Simulation summary

At the r2SCAN level, a film of Zr5Si3 on CdS(0001) shows a specific interfacial energy of -0.426 J/m2.